Simulation summary

| compound | system | functional | remark | result |
|---|---|---|---|---|
| cubic PbSe (110) on top of cubic InP (110) | - | r2SCAN+rVV10 with HSE06 band edges | - | valence-band offset (PbSe minus InP) 0.39 eV |
| F-43m InAs(110) on P2/c InTaO4(110) | - | r2SCAN+rVV10 with HSE06 band edges | - | valence-band offset (InAs minus InTaO₄) 2.87 eV; conduction-band offset (InAs minus InTaO₄) -2.20 eV |
| HgₓZn₁₋ₓSe (x = 0.125)/Hg₀.₄₃₇₅Zn₀.₅₆₂₅S₀.₉₃₇₅Se₀.₀₆₂₅ heterostructure, strained to GaAs (001) | - | HSE06+SOC | - | conduction-band offset (Hg₀.₄₃₇₅Zn₀.₅₆₂₅S₀.₉₃₇₅Se₀.₀₆₂₅ minus Hg₀.₁₂₅Zn₀.₈₇₅Se) -0.586 eV; valence-band offset (Hg₀.₁₂₅Zn₀.₈₇₅Se minus Hg₀.₄₃₇₅Zn₀.₅₆₂₅S₀.₉₃₇₅Se₀.₀₆₂₅) 0.397 eV; calculated energy gap of Hg₀.₁₂₅Zn₀.₈₇₅Se 1.847 eV; calculated energy gap of Hg₀.₄₃₇₅Zn₀.₅₆₂₅S₀.₉₃₇₅Se₀.₀₆₂₅ 1.658 eV |
| substitutional Te at the SiO₂/Si(001) interface, Si site, rough interface model | 1.69×10¹⁴ cm⁻² | DFT-r2SCAN | a lone dopant may differ; an idealized interface; this method failed its lab check | energy of segregation from the silicon interior to the interface -1.43 eV; upward shift of the SiO₂ band edges relative to silicon caused by the dopant 0.12 eV |